4H-silicon carbide, Na incorporated on the C sublattice (Na_{C}), 4H, C(h) site, q = +3, Na off-site in an interstitial-vacancy-like geometry / HSE06 (partly with r2SCAN force constants) + T-matrix (remark: not checked against measurements; the defect's scattering is probably a little low; a charged defect's resonance can depend on the cell's size; from a small supercell, whose images affect the defect strongly) / ν_res, lowest resonant scattering frequency of phonons, sharp or broad, from phase shifts: 2.9 THz